Simulation summary

Q: What does r2SCAN give for the (010) surface plane of orthorhombic PtPdSi2 (space group Pmc2_1, #26) (18.0 Å slab)?
A: The E_vac − EF is 4.78 eV.

Task: estimate the PBEsol result for neutral gallium on the selenium site (site 1 of 3) in a sheet of Al5Ga3Te4Se4 (32-atom supercell) (remark: doubtful).
Answer: E_vac − EF 4.73 eV

Q: What does SCAN give for the (010) surface plane of monoclinic MgMnS2 (space group Cm, #8) (7.3 Å slab) (remark: not the ground state)?
A: The E_vac − E_VBM is 5.52 eV.

Task: estimate the rev-vdW-DF2 result for the (110) surface plane of tetragonal HfPdBi (space group I4mm, #107) (11.9 Å slab).
Answer: E_vac − EF 4.14 eV

Q: What does PBE give for the (100) surface plane of orthorhombic GeSiO4 (space group Pmn2_1, #31) (8.3 Å slab)?
A: The theoretical energy gap is 1.17 eV.

Task: estimate the PBEsol result for a lead dopant on an aluminum site (site 2 of 3) in rhombohedral Ga2Al5 (space group R-3m, #166) (20% Pb doping).
Answer: density of electronic states g(E) within roughly 0.4 eV on either side of the Fermi level 0.429 states/eV per atom

Q: What does WC give for a carbon dopant on a nitrogen site (next to 3 Sn and 1 Zr) in rhombohedral Zr3Sn3N8 (space group R-3m, #166) (1 in every 16 substituted) (remark: doubtful: it includes the strain energy of another functional's geometry)?
A: The energy of substitution is 3.79 eV.

Task: estimate the PBE result for the (100) surface of K2CdSiSe4 (space group I-4) (3.8 Å film).
Answer: mean nearest-neighbour distance 2.593 Å, slab thickness d between the centres of the outermost atoms 3.141 Å and shortest interatomic distance 2.240 Å